First-principles data

Fe4Co2PdNi (space group P4mm), at 6 GPa by r²SCAN → density of states within about 0.2 eV of the Fermi level 0.609 states/eV per atom, spin polarisation near the Fermi level -59.90 %, largest spin moment on one atom 3.070 μB
Be3CdCu3S7 (space group R3m, No. 160) by PET-OMAD-S (machine-learned potential) → lowest optical phonon at the zone centre (negative if imaginary) 33.63 cm⁻¹